Simulation summary

At the PBEsol level, tetragonal GdSBr in P4/nmm, #129 shows a total magnetic moment per atom of 2.33 μ_B/atom.
At the AM05 level, orthorhombic Fe5Al2Si in Fmmm, #69 shows a total magnetic moment per atom of 0.00 μ_B/atom.
At the r2SCAN level, BaCo2Ge in P63/mmc shows a total magnetic moment per atom of 0.84 μ_B/atom.
According to HSE06, trigonal Ba2MnO3 in P-3m1, #164 (at 8 GPa) has a total magnetic moment per atom of 0.83 μ_B/atom.
According to rSCAN, cubic CrMn2Ir in Fm-3m, #225 (remark: doubtful: the run may have ended in a false, metastable or unconverged electronic or spin state) has a total magnetic moment per atom of 2.80 μ_B/atom.
According to r2SCAN, tetragonal UNi5Si3 in P4/mmm, #123 has a total magnetic moment per atom of 0.38 μ_B/atom.
At the revTPSS level, tetragonal Cu2CoSnSe4 in I-42m, #121 shows a total magnetic moment per atom of 0.36 μ_B/atom.
At the r2SCAN level, TaRhCoZn in F-43m (+1.2% biaxial strain in the (110) plane) shows a total magnetic moment per atom of 0.26 μ_B/atom.
According to r2SCAN, tetragonal MnZn2InN in P4/mmm, #123 (in the unit cell of MnCo2InN) has a total magnetic moment per atom of 0.60 μ_B/atom.
According to LDA, tetragonal Fe3Ni5 in P4/mmm, #123 has a total magnetic moment per atom of 1.34 μ_B/atom.
At the r2SCAN level, orthorhombic Nb2Fe7 in Fmmm, #69 shows a total magnetic moment per atom of 1.54 μ_B/atom.
According to r2SCAN, tetragonal Cr4Al3 in I4/mmm, #139 (+0.8% isotropic strain within the (001) plane) (remark: doubtful) has a total magnetic moment per atom of 0.15 μ_B/atom.
At the HSE06 level, trigonal Cr4ZrSe8 in P-3m1, #164 (+0.75% isotropic strain within the (0001) plane) shows a total magnetic moment per atom of 0.91 μ_B/atom.
According to PBEsol, rhombohedral MnPtTe in R3m, #160 (-0.5% [1-100] uniaxial strain) has a total magnetic moment per atom of 0.00 μ_B/atom.
According to PBEsol+U, trigonal Sr3MgFe2O9 in P-3m1, #164 (-1.5% isotropic strain within the (0001) plane) has a total magnetic moment per atom of 0.00 μ_B/atom.
According to r2SCAN, TlNiAlF6 in P312 (+3.6% biaxial strain in the (0001) plane, other dimensions held) has a total magnetic moment per atom of 0.22 μ_B/atom.
At the BEEF-vdW level, monoclinic KNaPuCl6 in Cm, #8 (+3% isotropic strain within the (001) plane) shows a total magnetic moment per atom of 0.44 μ_B/atom.
At the PBEsol level, Fe in Fm-3m (remark: doubtful) shows a total magnetic moment per atom of 0.42 μ_B/atom. In experiments on Fe (bcc, Im-3m), the saturation moment per atom is 2.2 μB.
According to PBEsol, LaCr2Si2 in I4/mmm has a total magnetic moment per atom of 0.00 μ_B/atom.
According to r2SCAN, orthorhombic RhCo3Ni in Imm2, #44 has a total magnetic moment per atom of 0.00 μ_B/atom.
According to r2SCAN, MnNbZn6 in P4/mmm has a total magnetic moment per atom of 0.34 μ_B/atom.
According to r2SCAN+SOC, ferberite (FeWO4) in P2/c has a total magnetic moment per atom of 0.67 μ_B/atom.
At the HSE12s level, cubic Ba2FePbO6 in Fm-3m, #225 (at 12 GPa) (remark: not the ground state) shows a total magnetic moment per atom of 0.40 μ_B/atom.
According to r2SCAN, trigonal RbCuInF6 in P-31c, #163 has a total magnetic moment per atom of 0.11 μ_B/atom.